Compound	Case	Theory	Remark	Result
hydroxylated (-111) surface of monoclinic HfO<sub>2</sub> with terminal and bridging OH coverages of 2.3 and 2.3 nm⁻², respectively	bis(ethylcyclopentadienyl)ruthenium adsorbed, 1.31 nm² supercell	transition-state theory on ωB97M-V//r²SCAN+rVV10	not checked against measurements	Arrhenius activation energy of molecular desorption at 250 °C 1.09 eV; base-10 logarithm of the rate constant for desorption of the intact molecule in s⁻¹ at 150 °C 4.7; base-10 logarithm of the rate constant for desorption of the intact molecule in s⁻¹ at 250 °C 7.2; base-10 logarithm of the rate constant for desorption of the intact molecule in s⁻¹ at 350 °C 8.9; base-10 logarithm of the rate constant for desorption of the intact molecule in s⁻¹ at 450 °C 10.1
bare TiN(100)	H2 adsorbed on a full inhibitor layer of CF3COOH (bound by CF3COOH → C2O2F3* + ½ H2; 5.6 per nm²), 1.78 nm² cell	rev-vdW-DF2//r²SCAN+rVV10	r2SCAN+rVV10 missed its lab check on layers' densities and losses	energy of molecular adsorption, with negative values meaning bound -0.04 eV
W(110) (clean surface)	reaction WOCl4 → WOCl3* + Cl* at a full inhibitor layer of aniline (bound by aniline → C6H6N* + ½ H2; 2.7 per nm²), less one molecule per cell,, 1.48 nm² supercell	optB88-vdW//r²SCAN+rVV10	not checked against measurements; an unconfirmed saddle	saddle-point energy relative to the isolated reactants -4.46 eV; E<sub>a</sub> from the adsorbed state 0.02 eV
Ru(0001) (clean surface)	reaction CCTBA → C12H9Co2O6* + H* (by C-H scission; CCTBA = dicobalt hexacarbonyl tert-butylacetylene) at a full inhibitor layer of aniline (bound by aniline → C6H6N* + ½ H2; 1.9 per nm²), 1.57 nm² surface unit cell, gas-phase pressure of 10 Pa	transition-state theory on optB88-vdW//r²SCAN+rVV10	not checked against measurements; from a constrained structure, not a true saddle; other bonds change too; the inhibitors move aside, over an unknown barrier; the top may be a constrained point on the way into the layer; with estimated vibrations	log10[k(250 °C)/s⁻¹] for the adsorbed precursor state reacting 7.0
a-SiO<sub>2</sub> at 4.1 OH nm⁻² with surface-bound O-Co(CO)<sub>2</sub>* from the CpCo(CO)2 + O-H* ligand-exchange step with cyclopentadiene elimination	H2 adsorbed, 1.45 nm² supercell	transition-state theory on HSE06-D3(BJ)//r²SCAN+rVV10	not checked against measurements; one patch of a glass that a learned potential made; the precursor's own reaction is doubtful; the slab has a lower form	base-10 logarithm of the rate constant for desorption of the intact molecule in s⁻¹ at 150 °C 12.3; base-10 logarithm of the rate constant for desorption of the intact molecule in s⁻¹ at 250 °C 12.2; base-10 logarithm of the rate constant for desorption of the intact molecule in s⁻¹ at 350 °C 12.1; base-10 logarithm of the rate constant for desorption of the intact molecule in s⁻¹ at 450 °C 12.1
Cu(111) (clean surface)	reaction Mo(PhEt)2 → Mo(PhEt)* + PhEt* (Mo(PhEt)2 = bis(ethylbenzene)molybdenum), 1.48 nm² supercell	RPBE//r²SCAN+rVV10	r2SCAN+rVV10 missed its lab check on barriers; crowded by its periodic images; the adsorbed molecule is an ion; the path was followed in a higher electronic state; the saddle covers only part of the step	E<sub>a</sub> from the adsorbed state 2.40 eV
amorphous Al2O3 with 7.2 OH per nm², carrying the product of O-H* + Ru(acac)2(CO)2 → O-Ru(acac)(CO)2* + Hacac	reaction Ru(acac)(CO)2* + H2 → RuH(CO)2* + Hacac, 2.22 nm² surface unit cell, gas-phase pressure of 10 Pa	transition-state theory on HSE06-D3(BJ)//r²SCAN+rVV10	not checked against measurements; one patch of a glass that a learned potential made; the slab has a lower form	Arrhenius activation energy of the reaction from the adsorbed state at 250 °C 0.90 eV; log10[k(250 °C)/s⁻¹] for the adsorbed precursor state reacting 4.1; decadic logarithm of the reverse reaction rate constant, k in s⁻¹, at 250 °C 3.7; Arrhenius activation energy for product desorption into the gas phase at 250 °C 0.90 eV; log10 of the first-order rate constant for desorption of the gaseous product in s⁻¹ at 250 °C 9.8; decadic logarithm of the reaction probability per incident molecule at 250 °C -5.6